At the r2SCAN-D4 level, Mg-MOF-74 with Ni substituted at 2 of the six metal sites and F on the linker rings shows a PH3 binding energy of 94.4 kJ mol⁻¹, a CO2 binding energy of 52.8 kJ mol⁻¹, a maximum diameter of a sphere that can be included of 11.2 angstrom and a PLD of 9.7 angstrom. According to r2SCAN-D4, Mg MOF-74 with Ca on 1 of six sites and H on its rings has a PH3 binding energy of 61.3 kJ mol⁻¹, a mass density of 0.918 g/cm^3, a maximum diameter of a sphere that can be included of 11.1 angstrom and a PLD of 10 angstrom. At the DFT code (rVV10) level, Zn-MOF-74 with Zn at 3 of the six metal sites and F on the linker rings shows a PH3 binding energy of 86.6 kJ mol⁻¹, a CO2 binding energy of 42.8 kJ mol⁻¹, a maximum diameter of a sphere that can be included of 11.4 angstrom and a PLD of 10 angstrom. According to PBE-D4, Mg MOF-74 with Mg on 1 of six sites and N on its rings has a PH3 binding energy of 60.1 kJ mol⁻¹, a mass density of 0.934 g/cm^3, a maximum diameter of a sphere that can be included of 11.5 angstrom and a PLD of 11 angstrom. According to PBE-D4, Mg-MOF-74 with Mn substituted at 2 of the six metal sites and Cl on the linker rings has a PH3 binding energy of 74.6 kJ mol⁻¹, a mass density of 1.22 g/cm^3 and a PLD of 8.5 angstrom. According to PBE-D3, Zn-MOF-74 with Mg substituted at 1 of the six metal sites and H on the linker rings has a PH3 binding energy of 66.0 kJ mol⁻¹, a CO2 binding energy of 41.6 kJ mol⁻¹, a maximum diameter of a sphere that can be included of 11.6 angstrom and a PLD of 11 angstrom. According to PBE-D4, Mg MOF-74 with Zn on 3 of six sites and F on its rings has a PH3 binding energy of 70.3 kJ mol⁻¹, a mass density of 1.21 g/cm^3 and a PLD of 10 angstrom.